| Compound | Space group | System | Functional | Remark | Result |
|---|---|---|---|---|---|
| O9Sr3Ti2Zr | P-3m1, #164 | - | DFT-LDA | - | theoretical smallest direct gap 2.454 eV |
| TiSe2 (titanium diselenide) | P-3m1, #164 | cell parameters taken from HfSe2 | LDA (VWN) | - | avg. Fermi velocity v_F 2.707 10⁵ m/s |
| Ag2CaGeO4 | I-42m, #121 | - | MACE-MPA-0 (machine-learned potential) | - | incompressibility 69 GPa |
| Mo4S6SeTe | P3m1, #156 | - | rev-vdW-DF2 | doubtful: it includes the strain energy of another functional's geometry | formation energy -0.85 eV per atom |
| NbO10Ta3 | Amm2, #38 | -1.6% biaxial strain parallel to (001) | DFT (PBE) | - | theoretical band gap 2.78 eV |
| Al3C4Zr2 | P6_3/mmc, #194 | - | r2SCAN meta-GGA | - | cell volume per atom 12.0 Å^3/atom |
| Ge5Si | Imm2 | +0.75% biaxial strain in the (001) plane | DFT (PBEsol) | - | minimum optical phonon frequency ω_min at the Γ point (imaginary modes negative) 76.73 cm⁻¹ |
| AuScTe2 | P-3m1, #164 | - | HSE06 hybrid DFT | - | theoretical smallest direct gap 1.168 eV |